Computed values

Formula, Space group, Case, Theory, Remark, Result
Ir2In2B, Immm, -, PET-MAD-S 1.6 (machine-learned potential), -, bulk modulus B 165 GPa
Ca2MgSe3, P-3m1, on the lattice of Ca2MgS3, HSE06, -, theoretical E_gap 2.76 eV
SbAsO4, I41/a, -, HSE06, doubtful: two programs disagree under PBEsol, cell length c 11.49 angstrom
InGaS2, R3m, -, HSE06+D3(BJ), -, single-crystal elastic constant C13 14.67 GPa; single-crystal elastic constant C33 46.41 GPa; single-crystal elastic constant C44 13.53 GPa; νH 0.251
SrLa2ZnO5, I4/mcm, -, r2SCAN, -, ⟨ε∞⟩ 4.341; n∞ (orientational average) 2.083; signed birefringence (nε − nω) -0.049
CdZn4Se4Te, Imm2, at 1.5 gigapascals, Stillinger-Weber (force field), without LO-TO splitting, maximum zone-center phonon frequency (no LO-TO splitting) 335 cm-1
Zn4HgO5, I4/m, -, PBEsol, -, bulk modulus B 166 GPa
Pb2GeSn, P-4m2, -, PBEsol, without LO-TO splitting, maximum zone-center phonon frequency (no LO-TO splitting) 173 cm-1
Bi4S4ICl3, P3m1, -, r²SCAN+D4, doubtful: it includes the strain energy of another functional's geometry, ΔE_mix vs. P3m1 BiSCl and P3m1 BiSI 3.696 meV atom⁻¹
Ba3S2Te, P-3m1, -, PET-OMAD-S (machine-learned potential), -, bulk modulus B 39 GPa
Na2LiTlI4, Cmmm, biaxially strained by -1% in the (010) plane, HSE06, -, theoretical minimum direct band gap 4.020 eV
KHfO3, C2/m, -, HSE06, -, heat of formation -2.60 eV atom⁻¹